formula; symmetry; case; method; remark; surface energy [J/m2]
Hf2TiNi2; Immm; (001) surface, 8.4 Å film; HSE06; doubtful: it includes the strain energy of another functional's geometry; 2.22
Ti3W4 (100) surface; Fmm2; 7.9 Å film; HISS; doubtful: it includes the strain energy of another functional's geometry; 3.27
Nb2RuCo3 (10-10) surface; P63/mmc; 8.2 Å film; PBEsol; -; 2.89
Sc5PdGa4 (110) surface; P4/mmm; 9.4 Å film; r2SCAN+SOC; doubtful: it includes the strain energy of another functional's geometry; 1.29
RbLi2F3 (100) surface; I4/mmm; 7.7 Å film; r2SCAN; -; 0.48
Ga5PAs4; Imm2; (100) surface, 4.0 Å film; PBEsol; -; 0.59
CmCl3; P63/m; (0001) surface, 6.2 Å film; HISS; doubtful: it includes the strain energy of another functional's geometry; 0.41
Cs2TlMnCl6 (110) surface; Fm-3m; 7.5 Å film; r2SCAN; -; 0.19
Ti3Zn2Ga (101) surface; P4/mmm; 8.1 Å film; r2SCAN+SOC; -; 2.12
ZrCu2Zn (110) surface; Fm-3m; 8.7 Å film; HSE06; doubtful: it includes the strain energy of another functional's geometry; 1.78
Ti10Sn7 (10-11) surface; P-31m; 8.7 Å film; HSE06; doubtful: it includes the strain energy of another functional's geometry; 1.45
MgBe2Te3 (010) surface; Cc; 18.9 Å film; PBEsol; -; 0.43
Mg2Pd3Sn2; R3m; (11-20) surface, 4.5 Å film; PET-OMat-S (machine-learned potential); -; 0.83
LaIrGe2 (001) surface; Cmcm; 8.7 Å film; HISS; doubtful: it includes the strain energy of another functional's geometry; 1.22
L12 TiIr3 (311) surface; -; 6.9 Å film; PBEsol; -; 3.44
Cd2OS (110) surface; Cmc21; 3.5 Å film; HSE06; -; 0.28